| formula | symmetry | method | energy of formation [eV per atom] |
|---|---|---|---|
| SrScO₂F | Cmcm, #63 | r2SCAN+rVV10 | -3.72 |
| TaWSe₄ | Pm, #6 | r2SCAN+rVV10 | -0.78 |